CH3CO adsorbate on Rh(100) by rev-vdW-DF2 (remark: this method missed its lab check) -> formation energy referenced to gas-phase CH4, H2O and H2 1.05 eV